Simulation summary

low quartz (silicon dioxide), pair made of C replacing O and B replacing Si, charge -1, spin 1, about C1 symmetry
functional: HSE
remark: such values missed their lab check; not corrected for spin contamination
electron spin dipole-dipole part of the fine-structure parameter D: 23365 MHz
magnitude of the spin-spin contribution to the fine-structure parameter E: 159 MHz

N diffusion into the Mo(110) surface, the most weakly bound atom of an adsorbed layer of 5.3 N atoms/nm² (3 per cell), with the others left on the surface, from its most stable site on the surface to that up to 2.15 Å deep
functional: r2SCAN+rVV10 + harmonic transition-state theory on rescaled rev-vdW-DF2 geometries and vibrations
remark: not checked against measurements
log₁₀(k/s⁻¹) at 200 °C: -11.6
log₁₀(k/s⁻¹) at 300 °C: -7.3
log₁₀(k/s⁻¹) at 400 °C: -4.3

gas-phase reaction ZrH(NMe2)3 → ZrH(NMe2)2 + NMe2
functional: a collision-limit estimate on r2SCAN-D4//PBE0-D3(BJ)
remark: not checked against measurements
maximum possible log10 k∞ at 200 °C, k∞ in s⁻¹: -19.4
maximum possible log10 k∞ at 300 °C, k∞ in s⁻¹: -12.6
maximum possible log10 k∞ at 400 °C, k∞ in s⁻¹: -7.8

an extra O atom in amorphous Ru37Ta37N26, in one cell, at the most stable site, with nearby atoms Ru 2.04, Ta 2.05, Ta 2.11, Ta 2.12 Å away
functional: r²SCAN
remark: a learned potential made the glass
Bader charge on O: -1.24 e
estimated partial volume per O atom: 5.4 Å^3
largest shift in a host atom's position (one ruthenium atom): 0.65 Å

ligand-dissociation step Ru(CH₃NC(CH₃)NCH₂)* ⟶ Ru* + CH₃NC(CH₃)NCH₂* at the Ru(10-15) surface
functional: rev-vdW-DF2
remark: this method missed its lab check; the barrier may be too low, as DFT didn't follow the whole path
activation energy (Ea) relative to the adsorbed reactant state: 0.68 eV

In-Ga-Zn oxide (amorphous, 2:3:1 metal atomic ratio), Ga atom (bonded to 5 O; 3.90 Å from the defect) at an O vacancy (charge +2; the missing O was bonded to 1 In and 2 Ga; nearest metals In at 2.2 Å, Ga at 2.2 Å, Ga at 2.3 Å, In at 3.4 Å and Zn at 3.4 Å)
functional: r²SCAN
remark: such values missed their lab check; a learned potential made the glass
⁷¹Ga quadrupole coupling constant (C_Q): 19.6 MHz
η (EFG): 0.19

surface reaction SiHN(C(CH₃)(NCH(CH₃)₂))(CH(CH₃)₂)(ads) → SiN(C(CH₃)(NCH(CH₃)₂))(CH(CH₃)₂)(ads) + H(ads) on NiSi₂(111) (Si termination)
functional: RPBE//rev-vdW-DF2
activation energy (Ea) relative to the adsorbed reactant state: 0.38 eV

zinc-blende aluminium phosphide [F-43m, No. 216], Si replacing P, charge -1
functional: HSE
onsite force constant Φii of the silicon atom along any direction: 13.5 eV/Å²

PtCu3 [Pm-3m], r2SCAN structure
functional: LAK
ρλ at constant λ: 8.79 ×10⁻¹⁶ Ω m²

clean (110) facet of W, inhibitor layer of HCOOH (bound by HCOOH → CHO2* + ½ H2), 1.48 nm² cell
functional: r2SCAN+rVV10
remark: this method missed its lab check on layers' densities and losses; the full layer is bonded otherwise than a lone molecule
differential adsorption reaction energy per molecule, 6.7 → 7.4 molecules/nm² (negative = exothermic): -1.12 eV
differential adsorption reaction energy per molecule, 7.4 → 8.1 molecules/nm² (negative = exothermic): -0.07 eV

hydrogen interstitial (H_i) in the vicinity of the SiO₂–4H-SiC(1-100) interface, 1.8 Å into the amorphous SiO2 from interface 1, bonded to 1 O at charge +1, bonded to 1 O at charge -1
functional: TASK
remark: one site in one model; the H stays a proton, with its electrons on the stack's own atoms; the same calculation in HSE06 missed its lab check
effective correlation energy U for defect charge q = 0: 0.48 eV

Si2ON2 [Cmc21], Hf on Si's site
functional: DD-RSH-CAM
nearest-neighbour distance dNN of Hf (neighbour: O), charge +1: 1.95 Å
Hf displacement from the ideal lattice site, charge state +1: 0.26 Å
nearest-neighbour distance dNN of Hf (neighbour: O), charge 0: 1.90 Å
Hf displacement from the ideal lattice site, charge state 0: 0.20 Å
nearest-neighbour distance dNN of Hf (neighbour: O), charge -2: 2.02 Å
Hf displacement from the ideal lattice site, charge state -2: 0.48 Å

oxygen-deficient Lu-doped rutile TiO₂ (2 Ti-site Lu and 1 O vacancy in 8 f.u.), lowest arrangement found, stress-free, space group Imm2, the ideal rutile cell's axes a ≤ b
functional: PBEsol on r2SCAN+rVV10 geometries
remark: not checked against measurements
mean Z*aa(O): -2.63 e
site-averaged b-axis Born effective charge of oxygen: -2.63 e
average c-axis Born charge of oxygen: -3.01 e

Pca2_1 HfO₂ (001) slab in vacuum (12 cation layers), polar axis c, 1×2 cell, with 1 × (O²⁻ added on the positive face and O²⁻ taken off on the negative face) per 52 Å² cell
functional: r2SCAN+rVV10
remark: not checked against measurements
effective coordination number CN_eff for cation plane 1, starting from the surface with positive polarization charge: 4.8
effective coordination number CN_eff for cation plane 2, starting from the surface with positive polarization charge: 6.6
effective coordination number CN_eff for cation plane 3, starting from the surface with positive polarization charge: 6.9
effective coordination number CN_eff for cation plane 4, starting from the surface with positive polarization charge: 6.8
effective coordination number CN_eff for cation plane 5, starting from the surface with positive polarization charge: 6.8
effective coordination number CN_eff for cation plane 6, starting from the surface with positive polarization charge: 6.8

elemental silicon, pair made of a C interstitial and a C interstitial, charge -1, spin 1/2, about Cs symmetry, nucleus: C with 3 Si at 1.77 to 1.81 Å, part of the defect, 2.66 Å from the atom with the most spin
functional: r2SCAN on HSE06 geometries
remark: in a test radical the isotropic part was over 25% off the all-electron value
isotropic ¹³C hyperfine coupling constant: -0.42 MHz
axial component b of the carbon-13 hyperfine tensor (A∥ = a + 2b): -0.59 MHz

amorphous InGaZnO₄, Ga atom (bonded to 4 O; 3.75 Å from the defect) at an O vacancy (charge +2; the missing O was bonded to 2 In and 1 Ga; nearest metals In at 2.3 Å, Ga at 2.9 Å, In at 3.0 Å, Ga at 3.7 Å and Ga at 3.8 Å)
functional: HSE06 on r2SCAN geometries
remark: such values missed their lab check; a learned potential made the glass
⁷¹Ga quadrupole coupling constant (C_Q): -15.6 MHz

C at the Σ13 (510)[001] symmetric tilt grain boundary in fcc Cu, substituting on the most compressed Cu site, one solute atom per 0.98 nm²
functional: r²SCAN
remark: this method missed its lab check
segregation energy relative to an interstitial site in bulk Cu (negative = favorable segregation): -0.32 eV

bare, unpassivated (110) NiAl, N atom (bonded to 2 C and Si, and to Al of the surface) of intact adsorbed SiH3(NMe2), coverage 1.08 per nm²
functional: RPBE ΔSCF on r2SCAN+rVV10 geometries
remark: not checked against measurements
core-level N 1s binding-energy shift (relative to N bonded to 2 C and Si in gaseous SiH3(NMe2), after adding the adsorbate-free surface's work function): -0.40 eV

HfF₄(100), reaction Hf(HCOO)4* → Hf vacancy + Hf(HCOO)4(g) at a top Hf atom (originally bonded to 6 F), 1.52 nm² cell
functional: ωB97M-V//r2SCAN+rVV10
remark: not checked against measurements; a state may be metastable
E_des of the etch product: 5.07 eV

B on Si's site with added H near the interface of SiO2 on Si(001), 3.7 Å into the Si from interface 1
functional: HSE
remark: one site in one model
net magnetic moment (spin only) in charge state 0: 0.00 μ_B

AlH(ads) on Rh(111)
functional: optB88-vdW//rev-vdW-DF2
remark: the same calculation in rev-vdW-DF2 missed its lab check
formation energy relative to Al(s) and H₂(g): -1.54 eV

gaseous Zn(OH)(dmap), name: (1-dimethylamino-2-propoxo)(hydroxo)zinc
functional: PBE0-D3(BJ)//ωB97X-D3(BJ)
remark: not checked against measurements; the ion is at best metastable; a dipole-bound anion wouldn't show in this basis
adiabatic electron affinity (AEA): -0.15 eV

reaction TiCpCl3(g) + 3 Al(CH3)3(g) + 9/2 H2(g) → TiAl(s) + AlCp(g) + AlCl3(g) + 9 CH4(g)
functional: ωB97M(2) with measured sublimation enthalpies and rev-vdW-DF2's formation energy of the solid
remark: the same calculation in ωB97M-V missed its lab check
change in enthalpy on reaction, ΔH, at 298 K: -4.06 eV

amorphous Si₃N₄ with NH₂ and NH surface densities of 4.3 and 4.3 nm⁻², respectively, F atom (in C2F3O2; bonded to C; one of 3 alike) of reacted CF3COOH (split into C2F3O2 (on Si) and H (on N)), coverage 0.86 per nm²
functional: r2SCAN ΔSCF on r2SCAN+rVV10 geometries
remark: its lab check passed, but had no case like this; one small patch, and a learned potential made the glass; the surface is metastable, as it has a lower form; other products may be lower
F 1s core ionization energy (relative to the vacuum level of the surface with no adsorbate, calibrated using one experimental peak): 692.88 eV

CO on wurtzite-type ZnO(10-10) bearing 3.0 singly coordinated OH, 3.0 bridging OH and 3.0 molecular H₂O per nm², coverage 0.75 per nm², intact
functional: r2SCAN+rVV10
remark: at best metastable, as a reacted form is lower in r2SCAN+rVV10
Bader charge on the adsorbate (net, positive for electron loss): -0.01 e
adsorbate-induced shift of the vacuum level: -0.02 eV

gaseous MoMeF, name: fluoro(methyl)molybdenum
functional: CCSD(T)//ωB97X-D3(BJ)
remark: not checked against measurements
vertical ionisation energy (VIE): 8.21 eV
adiabatic ionisation energy: 8.11 eV

fourth intermediate in the aqueous cleavage of the Ge-O bond of GeF3-OSiH3 (a cluster model of SiGe's oxide) by H3PO4, 3 further explicit waters, etchant at 1 mol/L, associative path; at this point: adduct
functional: B3LYP-D4/C-PCM
Ge-O bond distance (bond to the leaving group): 1.998 Å

GaN(0001) surface with spectator H adatoms away from the reaction site, reaction NH2* + H* → NH3(g) (recombinative desorption) at two neighbouring top atoms (In-NH2 and Ga-H), H on three top atoms in four, 1.05 nm² cell
functional: RPBE//r2SCAN+rVV10
remark: not checked against measurements; the surface rearranged as it relaxed
energy of reaction to the separated products: 1.14 eV
surface reaction energy excluding product desorption: 0.04 eV
energy of desorption of the gaseous product: 1.10 eV

GeFI → GeF + I (gas phase)
functional: ωB97M-V//ωB97X-D3(BJ)
remark: not checked against measurements
bond dissociation energy at 0 K: 2.77 eV

gas-phase dissociation AlMe(NCO)⁺ → AlMe + NCO⁺
functional: ωB97M-V//ωB97X-D3(BJ)
remark: not checked against measurements
dissociation energy at 0 K: 8.60 eV

pristine (100) surface of TiN, reaction [C6H5S]* + Ru(tmm)(CO)3 → [C6H5S]Ru(tmm)(CO)2* + CO (Ru(tmm)(CO)3 = tricarbonyl(trimethylenemethane)ruthenium) at a full inhibitor layer of benzenethiol (bound by PhSH → C6H5S* + ½ H2; 2.8 per nm²), less one molecule per cell,, 1.78 nm² cell
functional: optB88-vdW//r2SCAN+rVV10
remark: not checked against measurements; an unconfirmed saddle
transition-state energy relative to the separated reactants: 0.43 eV

wurtzite AlN doped with 16.7% La on the cation sites, with the dopants aligned in continuous columns along the c axis, stress-free, Al40La8N48 cell, single domain
functional: DFT-LDA
remark: the same calculation in r2SCAN+rVV10 missed its lab check
piezoelectric charge constant d33: 4.2 pm/V
piezoelectric charge constant d31: -2.3 pm/V
piezoelectric charge constant d15: -7.7 pm/V
effective piezoelectric coefficient d33,f of a clamped film along c: 2.93 pm/V